Q: What does RPBE + dilute-defect thermodynamics give for Mo on Si's site in MoSi2 [I4/mmm] (remark: not checked against measurements; may not be converged with the cell's size)?
A: The effective (Arrhenius) formation energy at 300 °C (stoichiometric crystal) is 4.85 eV, the effective (Arrhenius) formation energy at 300 °C (0.2 at.% excess Mo) is 0.00 eV and the effective (Arrhenius) formation energy at 300 °C (0.2 at.% excess Si) is 8.02 eV.